At the DFT (PBEsol) level, β-Si3N4 [P63/m] (+1% uniaxial strain along [0001]) shows a strain energy per atom of 1.493 meV per atom and a uniaxial stress (tension positive) of 4.709 GPa. According to MACE-MPA-0 (machine-learned potential), CoPdNi2Si8 [Cm] (biaxially strained by -1.6% in the (001) plane) has a strain energy per atom of 3.725 meV per atom and a mean biaxial stress (tension positive) of -2.688 GPa. At the DFT (PBE) level, ScGaN2 [R-3m] (biaxially strained by -0.5% in the (10-10) plane) shows a strain energy per atom of 0.672 meV per atom and a mean biaxial stress (tension positive) of -1.876 GPa. At the r2SCAN+rVV10 level, ZnSnO3 [R3m] ((0001) plane strained biaxially by +2.4%, remaining dimensions unchanged) shows a strain energy per atom of 15.65 meV per atom and a mean biaxial stress (tension positive) of 8.681 GPa. According to EAM (force field), CoPd [P3m1] (-2.4% [0001] uniaxial strain) has a strain energy per atom of 4.732 meV per atom and a uniaxial stress (tension positive) of -4.786 GPa. At the MACE-MPA-0 (machine-learned potential) level, Al2PAs [R-3m] (+2% biaxial strain in the (0001) plane) shows a strain energy per atom of 6.306 meV per atom and a mean biaxial stress (tension positive) of 2.894 GPa. According to vdW-DF-cx, Mg4SSe3 [Pm] (-2.4% uniaxial strain along [001]) has a strain energy per atom of 1.961 meV per atom and a uniaxial stress (tension positive) of -0.984 GPa. According to DFT (PBE), rock-salt ScN [Fm-3m] (+3% biaxial strain in the (001) plane) has a strain energy per atom of 24.66 meV per atom and a mean biaxial stress (tension positive) of 10.75 GPa.